compound & symmetry & system & theory & remark & result \\
\hline
Ti3Si5C8 & Pm & neutral vacancy on the C sublattice (site 6 of 8), 32-atom cell & r2SCAN+D3(BJ)-ATM & doubtful: the moment doesn't fit the electron count, so bands are partly filled on this k-mesh & net spin magnetization integrated over the cell 1.25 Bohr magnetons; largest local magnetic moment (spin contribution) 0.208 Bohr magnetons \\
HfTi2GeO8 & Cm & In replacing Ti (5-fold site), 1 in 6 & r2SCAN-L & - & net spin magnetization integrated over the cell 1 Bohr magnetons; largest local magnetic moment (spin contribution) 0.693 Bohr magnetons \\
WMoS2Se2 & Pmm2 & neutral Mo antisite on the Se site (next to 2 Mo and 1 W), 24-atom cell & r2SCAN+rVV10 & - & net spin magnetization integrated over the cell 2 Bohr magnetons; largest local magnetic moment (spin contribution) 1.794 Bohr magnetons \\
CoAlCl6 & - & Zn replacing Co in a sheet, 1 in 4 & GGA-PBEsol & - & net spin magnetization integrated over the cell 1 Bohr magnetons; largest local magnetic moment (spin contribution) 0.217 Bohr magnetons \\
delafossite AgInO2 & - & Fe replacing In, 14.3% Fe & PBEsol+SOC & - & net spin magnetization integrated over the cell 1.076 Bohr magnetons; largest local magnetic moment (spin contribution) 1.076 Bohr magnetons; maximum on-site orbital magnetic moment (absolute value) 0.466 Bohr magnetons \\
chalcopyrite-type AgFeS2 & - & neutral vacancy on the S sublattice, 40-atom cell & DFT-LDA & - & net spin magnetization integrated over the cell 0.000 Bohr magnetons; largest local magnetic moment (spin contribution) 3.295 Bohr magnetons \\
LaYSiO5 & Pc & Sb substituting for Si (site 1 of 2), 1 in 4 & r²SCAN & - & net spin magnetization integrated over the cell 1 Bohr magnetons; largest local magnetic moment (spin contribution) 0.212 Bohr magnetons \\
Y4AlSiNO8 & P21/c & S replacing N, 1 in 4 & mBJ & - & net spin magnetization integrated over the cell 1 Bohr magnetons; largest local magnetic moment (spin contribution) 0.127 Bohr magnetons \\